Cs2SnSe2S (space group C2/m) by r2SCAN+rVV10 -> fraction of the positive contribution to thermal expansion canceled by modes with negative Grüneisen parameters at 300 K (r2SCAN) 3 %